Cu2TlInS4 in I-4, Cd substituting for In, 1 in 4 by DFT (PBEsol) → substitution energy 0.4 eV
NbZrHf2N4 in Pmm2, neutral N vacancy (site 4 of 4), 32-atom cell, from the pure elements by PET-OMAD-S (machine-learned potential) → defect formation energy 3.6 eV
TaScCa2O6 in Fm-3m by GW (G0W0@PBE) → calculated band gap 5.0 eV
MoWSn2S8 in P3m1, neutral S antisite on the Sn site (site 1 of 2), 36-atom cell by TM → calculated gap between filled and empty levels 0.000 eV
Mn5Si3-type Zr5Si3, Nb substitutional on Zr (8-fold site), 1 in 20 by SCAN+rVV10 → density of states within about 0.4 eV of the Fermi level 0.489 states/eV per atom
SnInZn2Ba, (100) slab, about 9 Å thick (on the ordered crystal's own axes) by DFT (r2SCAN) → work function 3.6 eV
γ-TeO2 in P212121, P substituting for O (next to 1 Te), 1 in 16 by r²SCAN+D3(BJ) → net spin moment of the cell 1 μB, largest spin moment on one atom 0.533 μB
Ga2Mo2Ti in P4/mbm, (100) surface plane, 10.0 Å film by DFT (LDA) → work function 4.6 eV